Calculated properties

Crystal, Symmetry, System, measured, Theory, Remark, Average electron effective mass [m₀]
Ba2Hf2N3Cl3, P-4m2, -, -, DFT-LDA, doubtful: the gap is so narrow that the bands may be inverted, 0.46
ScIn2AlO6, R3, -, -, RPBE, -, 0.34
Ge3Si7, Cm, -, -, GFN1-xTB (tight binding), -, 0.33
vacancy-ordered double perovskite K2PtI6, Fm-3m, -, -, DFT (PBE), -, 0.34
Ga3AsP2O12, C2, -1.6% biaxial strain in the (001) plane, -, r2SCAN meta-GGA, -, 0.57
InGa2AlAs4, Cm, "+1.5% uniaxial strain along [001], other dimensions held", -, DFT-LDA, -, 0.03
cubic BaTiO3, Pm-3m, -3.6% uniaxial strain along [110], "unstrained BaTiO3 (phase not stated): electron mass 10 m_e (smallest effective mass, slightly oxygen-deficient)", r2SCAN meta-GGA, -, 0.62
Sr2BiTaO6, Pmm2, at 8 GPa, -, r2SCAN meta-GGA, doubtful, 1.37